DFT results

When the aluminum arsenide (110)/indium phosphide (110) heterojunction is calculated with r2SCAN+rVV10 with HSE06 band edges, the valence offset (film less substrate) is -0.204 eV and the conduction offset (film less substrate) is 0.394 eV.
When the molybdenum trioxide (100)/phosphorus(010) heterojunction is calculated with r2SCAN+rVV10 with HSE06 band edges, the valence offset (film less substrate) is -3.15 eV and the conduction offset (film less substrate) is -0.341 eV.
We ran r2SCAN+rVV10 with HSE06 band edges on the iron disilicide (110)/Mg3Nb6O11(10-10) heterojunction and found that its valence offset (film less substrate) is 0.444 eV and its conduction offset (film less substrate) is 0.885 eV.
When I41/amd SrCu2O2(100) on P3221 SiO2(10-10) is calculated with r2SCAN+rVV10 with HSE06 band edges, the valence offset (film less substrate) is 3.06 eV.
We ran r2SCAN+rVV10 with HSE06 band edges on the hafnium germanate (001)/HgCdTe2(001) [zincblende (100)] heterojunction and found that its valence offset (film less substrate) is -3.94 eV and its conduction offset (film less substrate) is 1.87 eV.
When the zinc indium selenide (100)/cubic strontium zirconate (100) heterojunction is calculated with r2SCAN+rVV10 with HSE06 band edges, the valence offset (film less substrate) is -0.760 eV and the conduction offset (film less substrate) is -3.79 eV.
When the rubidium iodide (100)/silicon(100) heterojunction, coincidence cell 3 is calculated with r2SCAN+rVV10 with HSE06 band edges, the valence offset (film less substrate) is -3.12 eV and the conduction offset (film less substrate) is 0.368 eV.
When the KErS2(0001)/zinc selenide (111)A heterojunction, coincidence cell 2 is calculated with r2SCAN+rVV10 with HSE06 band edges (remark: 4f levels left out), the valence offset (film less substrate) is 1.49 eV and the conduction offset (film less substrate) is 2.35 eV.